Computed values

AlGa2P3 (#156), biaxially strained by +2% in the (0001) plane, cell otherwise fixed
functional: r²SCAN
strain-induced change in total energy: 10.57 meV per atom
mean biaxial stress (tension positive): 4.114 GPa

27R-SiC, +2% strain along the [0001] axis, no transverse cell relaxation
functional: PET-OMat-S (machine-learned potential)
strain-induced change in total energy: 6.689 meV per atom
uniaxial normal stress (compression negative): 10.03 GPa

PbGe2Te3 (Cm), -2% biaxial strain in the (001) plane
functional: PBEsol
strain-induced change in total energy: 3.152 meV per atom
mean biaxial stress (tension positive): -0.926 GPa

BN (#216), under uniaxial strain of +1% in the [001] direction
functional: non-SCC DFTB (tight binding)
strain-induced change in total energy: 1.220 meV per atom
uniaxial normal stress (compression negative): 6.142 GPa

Sc2RbCl7 (#65), biaxially strained by +3% in the (001) plane, cell otherwise fixed
functional: PBEsol
strain-induced change in total energy: 13.74 meV per atom
mean biaxial stress (tension positive): 2.644 GPa

AlNbO4 (I-4m2), -2% biaxial strain in the (001) plane
functional: PBEsol
strain-induced change in total energy: 9.997 meV per atom
mean biaxial stress (tension positive): -6.853 GPa

CuSrSeF (#129), under uniaxial strain of +2% in the [110] direction
functional: r²SCAN
strain-induced change in total energy: 1.372 meV per atom
uniaxial normal stress (compression negative): 1.198 GPa

RhMnHf2 (#123), under uniaxial strain of +0.8% in the [110] direction
functional: SevenNet-l3i5 (machine-learned potential)
strain-induced change in total energy: 0.166 meV per atom
uniaxial normal stress (compression negative): 0.401 GPa

In3BN3P (#156), (11-20) in-plane biaxial strain of -2%
functional: AM05
strain-induced change in total energy: 10.39 meV per atom
mean biaxial stress (tension positive): -5.598 GPa

CaRbCsCl4 (#107), (001) in-plane biaxial strain of +2.4%
functional: PBEsol
strain-induced change in total energy: 5.017 meV per atom
mean biaxial stress (tension positive): 0.940 GPa

LaAgMo2O8 (I-4), +3% biaxial strain in the (001) plane, other dimensions held
functional: r²SCAN
strain-induced change in total energy: 13.71 meV per atom
mean biaxial stress (tension positive): 4.782 GPa

brownmillerite In2Sr2O5, (100) in-plane biaxial strain of -1.2%
functional: PBEsol
strain-induced change in total energy: 2.302 meV per atom
mean biaxial stress (tension positive): -2.006 GPa

InScY2N4 (#123), biaxially strained by +3% in the (001) plane, cell otherwise fixed
functional: PBEsol
strain-induced change in total energy: 28.44 meV per atom
mean biaxial stress (tension positive): 10.55 GPa

delafossite InAgO2, under uniaxial strain of -2.4% in the [1-100] direction
functional: rMS-RPBEl
strain-induced change in total energy: 3.661 meV per atom
uniaxial normal stress (compression negative): -3.115 GPa

ordered Rb0.75K0.25I (#65), (001) in-plane biaxial strain of -2%
functional: WC
strain-induced change in total energy: 2.454 meV per atom
mean biaxial stress (tension positive): -0.432 GPa

In2GaTeSe2 (P3m1), +1.6% uniaxial strain along [11-20]
functional: rVV10
strain-induced change in total energy: 1.199 meV per atom
uniaxial normal stress (compression negative): 0.765 GPa

Al4P2AsSb (Amm2), +1.5% biaxial strain in the (001) plane, other dimensions held
functional: r²SCAN
strain-induced change in total energy: 5.415 meV per atom
mean biaxial stress (tension positive): 2.432 GPa

Bi2GeO5 (#36), (100) in-plane biaxial strain of -0.75%
functional: PBEsol
strain-induced change in total energy: 0.561 meV per atom
mean biaxial stress (tension positive): -0.847 GPa

SnAg2MgS4 (#111), biaxially strained by -3% in the (001) plane, cell otherwise fixed
functional: r²SCAN
strain-induced change in total energy: 17.30 meV per atom
mean biaxial stress (tension positive): -4.129 GPa

CoMnLa2Si6 (#38), (001) in-plane biaxial strain of -2.25%
functional: MACE-MPA-0 (machine-learned potential)
strain-induced change in total energy: 10.30 meV per atom
mean biaxial stress (tension positive): -4.408 GPa

NaH3N3C3O3Cl (R3m), -1.5% biaxial strain in the (0001) plane
functional: PBEsol
strain-induced change in total energy: 1.179 meV per atom
mean biaxial stress (tension positive): -0.924 GPa

Cd4SSe3 (R3m), -2% biaxial strain in the (0001) plane
functional: r2SCAN+D3(BJ)
strain-induced change in total energy: 6.161 meV per atom
mean biaxial stress (tension positive): -1.805 GPa

VCsS2 (#15), -3% strain along the [010] axis, no transverse cell relaxation
functional: SevenNet-l3i5 (machine-learned potential)
strain-induced change in total energy: 1.634 meV per atom
uniaxial normal stress (compression negative): -0.573 GPa

AlInSc2N4 (#12), under uniaxial strain of -1.6% in the [100] direction
functional: BEEF-vdW
strain-induced change in total energy: 3.177 meV per atom
uniaxial normal stress (compression negative): -5.533 GPa